Calculated properties

| crystal | symmetry | system | theory | remark | result |
|---|---|---|---|---|---|
| HfZrO4 | Pc | F on O's site next to interstitial H, on the O site with 1 Hf + 2 Zr neighbours at a mean 2.11 Å, net spin 1 μB at charge -1 and 0 μB at charge -2 | HSE06 | one charge is never the lowest (negative U) | (-1/-2) level relative to the valence band maximum 4.95 eV; (-1/-2) level's depth below the conduction band minimum 0.67 eV |
| wurtzite AlN alloyed with Zn and Zr at 16.7% and 16.7% of the cation sites, respectively | - | (0001)-oriented film at -3% epitaxial strain, biaxial, one Al32Zn8Zr8N48 special quasirandom structure, uniform switching through the hexagonal layered (h-BN-type) phase | PBEsol | the same calculation in r2SCAN+rVV10 missed its lab check; real films switch at far lower fields | ideal coercive field from the steepest point of the switching energy profile, forward 39.4 MV/cm; intrinsic coercive field for backward switching, from the steepest slope of the energy path 38.8 MV/cm |
| diamond cubic Si | Fd-3m | Au on Si's site next to Ge on Si's site, charge +1, spin 1, about Cs symmetry, nucleus: Si with 3 Si at 2.34 to 2.37 Å and 1 Au at 2.43 Å, 2.43 Å from the atom with the most spin, mean of 2 alike | DD-PBE0 on HSE06 geometries | the ground state is unsure | ∫(ρ↑ − ρ↓) dV over the atom's Voronoi cell 0.222 electrons |
| CpH adsorbed on Al/Cu-terminated η2-CuAl(001) (axes b < c < a) | - | - | optB88-vdW//rev-vdW-DF2 | the same calculation in rev-vdW-DF2 missed its lab check on binding energies | harmonic Gibbs free energy of adsorption at 10 Pa and 200 °C -0.36 eV; harmonic Gibbs free energy of adsorption at 10 Pa and 300 °C -0.08 eV; harmonic Gibbs free energy of adsorption at 10 Pa and 400 °C 0.20 eV |
| RuCl2(CO)3 adsorbed on B-precovered Ru(0001) with 23.9 B atoms per nm² | - | supercell area of 1.59 nm² | optB88-vdW//rev-vdW-DF2 | the same calculation in rev-vdW-DF2 missed its lab check on clean surfaces; an adsorbed state may be short-lived; it may split as it lands; the search may have missed a lower arrangement of the layer; the clean surface's cell may differ in width | change in E_ads with respect to the pristine surface (positive = less strongly bound) 1.94 eV |
| an O vacancy with added F near the interface of Al2O3 on Ga-terminated GaAs(001) | - | 0.1 Å into the amorphous Al2O3 from interface 1, the upper cation-terminated (001) face of GaAs against Al2O3 | HISS | one site in one model; the same calculation in HSE06 missed its lab check | thermodynamic charge transition level ε(+1/-1) referenced to the GaAs valence band maximum 1.42 eV |
| α-quartz SiO2 | P3221 | Ga on Si's site next to interstitial Na, charge +1, spin 1/2, about C1 symmetry, nucleus: Ga with 4 O at 1.75 to 1.97 Å, part of the defect, 1.97 Å from the atom with the most spin | PBEsol on HSE06 geometries | HSE06, which gave the structure, may spread the hole too far | e²qQ/h for ⁶⁹Ga 47.9 MHz; ∫(ρ↑ − ρ↓) dV over the atom's Voronoi cell -0.007 electrons |
| interstitial H near the interface of HfO2 on In-terminated InP(001) | - | 6.2 Å into the InP from interface 2, the lower cation-terminated (001) face of InP against HfO2, bonded to 1 P at charge +1, bonded to 1 In at charge -1 | TASK | one site in one model; shallow levels aren't counted; its depth differs with its charge | q(EF = E_VBM), InP 1 e; stable defect charge state at EF = EC of InP -1 e |
| the reaction MoOCl3* → MoOCl2* + Cl* on Mo(110) precovered with 10.7 CO per nm² | - | 1.12 nm² cell | harmonic transition-state theory on rev-vdW-DF2 | this method missed its lab check on clean surfaces' barriers; an adsorbed state may be short-lived; it may split as it lands; the saddle has no imaginary mode on a rigid slab; may be too fast, as any rise to the separated fragments isn't counted | 200 °C forward rate constant, log10(k/s⁻¹) 13.0; 300 °C forward rate constant, log10(k/s⁻¹) 13.1; 400 °C forward rate constant, log10(k/s⁻¹) 13.1 |
| 2H-AlN | - | defect pair of gallium incorporated on the aluminum sublattice and lithium incorporated on the aluminum sublattice (GaAl–LiAl), charge 0, spin 1, about Cs symmetry, nucleus: Ga with 4 N at 1.92 to 1.95 Å, part of the defect, 3.17 Å from the atom with the most spin | HSE06 | - | e²qQ/h for ⁶⁹Ga 12.8 MHz; electric field gradient asymmetry parameter 0.28; ∫(ρ↑ − ρ↓) dV over the atom's Voronoi cell -0.005 electrons; s-projected spin magnetization within the atom's PAW sphere -0.005 electrons; spin-up minus spin-down p occupation in the atom's PAW sphere -0.010 electrons; d-orbital spin population in the atom's PAW sphere 0.010 electrons |
| amorphous InGaZnO4 of low density (5.24 g/cm³) | - | O atom (neighbours Zn at 1.99 Å (which has 4 O), Zn at 2.09 Å (4 O), In at 2.16 Å (5 O), In at 2.26 Å (5 O)), defect-free, quenched sample 1, 1 eV broadening, energy scale calibrated to ZnO's measured peak | r2SCAN with a full core hole | such values missed their lab check; a learned potential made the glass | O K-edge XANES onset energy at σ = 0.25 Mb 531.71 eV; center of gravity of the O K-edge absorption from 528 to 548 eV 538.47 eV; energy position of peak 1 of 4 in the O K-edge X-ray absorption near-edge structure 534.7 eV; photon energy of O K-edge absorption peak 2 of 4 539.4 eV; oxygen K-edge NEXAFS peak position (3rd peak out of 4) 542.8 eV; energy position of peak 4 of 4 in the O K-edge X-ray absorption near-edge structure 546.7 eV |
| bare Al(111) | - | C atom (in C6H7; bonded to 3 H and C) of reacted Pt(MeCp)Me3 (split into C3H9Pt (on Al) and C6H7 (on Al)), coverage 0.91 per nm² | r2SCAN ΔSCF on r2SCAN+rVV10 geometries | not checked against measurements; other products may be lower; the hole is probably overscreened in this small cell; a charge-transfer final state, so the main line may lie higher | core-level C 1s binding-energy shift (relative to C bonded to 3 H and C in gaseous Pt(MeCp)Me3, after adding the adsorbate-free surface's work function) -1.14 eV; final-state (screening) part of the C 1s shift (relative to C bonded to 3 H and C in gaseous Pt(MeCp)Me3, after adding the adsorbate-free surface's work function) -1.59 eV |
| amorphous indium zinc oxide with an atomic In:Zn ratio of 1:5 | - | O atom (bonded to 1 In and 3 Zn; 3.12 Å from the defect) at two interstitial H from a split H2 (charge 0; as one H on metal and a hydroxyl; the metals nearest to either H are Zn at 1.6 Å, Zn at 2.4 Å, Zn at 2.5 Å, In at 2.6 Å and In at 2.7 Å) | r2SCAN | such values missed their lab check; a learned potential made the glass; includes a lasting rearrangement of the glass | ¹⁷O quadrupolar coupling constant C_Q 0.81 MHz; quadrupolar asymmetry parameter ηQ 0.50 |
| rutile SnO2 | P42/mnm | Pd_i diffusion, path: the lowest for long-range travel along one line, charge +2 | r2SCAN | not checked against measurements | diffusion barrier 0.88 eV; migration volume ΔVm = ∂Em/∂P -0.1 Å^3; biaxial strain sensitivity of the activation energy for migration, (001) plane, tension positive -24 meV/%; dE_m/dε (uniaxial stress ∥ [100], tensile ε > 0) -5 meV/% |
| the reaction CH3NH* → CH3* + NH* on Al-terminated D023-ZrAl3(110) | - | - | harmonic transition-state theory on optB88-vdW//rev-vdW-DF2 | the same calculation in rev-vdW-DF2 missed its lab check on barriers | 200 °C forward rate constant, log10(k/s⁻¹) -6.8; 300 °C forward rate constant, log10(k/s⁻¹) -3.1; 400 °C forward rate constant, log10(k/s⁻¹) -0.6; log10(k_rev/s⁻¹) at 300 °C, per site at unit coverages -7.7 |
| hydroxylated m-HfO2(-111) with terminal and bridging OH coverages of 2.3 and 2.3 nm⁻² | - | Cl atom (bonded to Nb; Cl-Nb 2.32 Å; one of 2 alike) of intact adsorbed NbCl5, areal coverage of 0.76 per square nanometer | PBEsol ΔSCF on r2SCAN+rVV10 geometries | its lab check passed, but had no case like this; a bond of the surface opens | Cl 2p3/2 BE (vs. E_vac of the adsorbate-free surface, one-point calibration to experiment) 203.97 eV |
| HCOO on the methylcyclopentadienyl-modified Ir(211) slab (initial MeCp surface density 1.6 per nm²) | - | supercell area of 1.82 nm² | optB88-vdW//rev-vdW-DF2 | the same calculation in rev-vdW-DF2 missed its lab check on clean surfaces; the clean surface's cell may differ in width | change in E_ads with respect to the pristine surface (positive = less strongly bound) -0.03 eV |
| Mo2C | Pbcn | rhenium incorporated on the molybdenum sublattice (ReMo), Δμi ≤ 0 and vacancy E_f ≥ 0 as the only bounds on the rich limits, no limits from other compounds | RPBE on r2SCAN geometries | not checked against measurements | Re impurity formation energy in the Mo-rich limit, referenced to bulk Re 0.55 eV; Re impurity formation energy in the C-rich limit, referenced to bulk Re 0.27 eV |
| GaSb (F-43m) with Si on 6.25% of the Ga sites (1.1×10²¹ cm⁻³) | - | periodic array of neutral dopants, at the undoped r2SCAN+rVV10 lattice, no spin-orbit coupling | r2SCAN | not checked against measurements | no. of mobile electrons per dopant atom 1 |
| TS2 for aqueous Si–O hydrolysis of SiF3-OSi(OH)3 (SiO2 cluster model) by H2O | - | 6 further explicit waters, in pure water, associative path; at this point: H transfer | ωB97M-V/SMD//B3LYP-D4 | - | Si(central)–O(leaving) Wiberg index 0.69; IAO charge on the central Si atom 2.02 e; partial charge on the leaving oxygen from intrinsic atomic orbital analysis -1.03 e |
| cubic In2O3 | - | defect pair of magnesium incorporated on the indium sublattice and nitrogen incorporated on the oxygen sublattice (MgIn–NO), charge +1, C1 symmetry, local vibrational mode: the highest of 2, mainly a stretch of O-N | HSE06 at r2SCAN's lattice | its lab check passed, but had no case like this | harmonic vibrational frequency 1109 cm⁻¹ |
| amorphous indium gallium oxide with an atomic In:Ga ratio of 2:1 | - | O atom (bonded to 3 In and 1 Ga at 1.97 to 2.27 Å), pristine, quenched model 7 | HSE06 on r2SCAN geometries | such values missed their lab check; a learned potential made the glass | ¹⁷O quadrupolar coupling constant C_Q 3.56 MHz |
| gaseous GaH3(py) | - | name: trihydrido(pyridine)gallium | binary-encounter-Bethe (BEB) theory on Hartree-Fock orbitals with an ωB97M-V threshold | this method missed its lab check | σ_max (total electron-impact ionization) 15.6 Å² |
| the aqueous cleavage of the Al-N bond of Al(OH)2(H2O)-NHAl(OH)2(H2O) (a cluster model of AlN) by HCl | - | 3 further explicit waters, etchant at 1 mol/L, its parts already together, an alternative to the lowest path found, a path on which the metal first binds the new group | LC-ωPBE-D3(BJ)/SMD//B3LYP-D4 | this method missed its lab check; the metal has fewer neighbors than in many solids, so may react far more easily than its film; the metal may hold too few waters; ωB97M-V's barriers on metals are below measured ones; forms with a further bridge, which can be much lower, were left out | Δ‡G at 25 °C (greatest increase from the reactants or any preceding local minimum) 64.3 kJ/mol |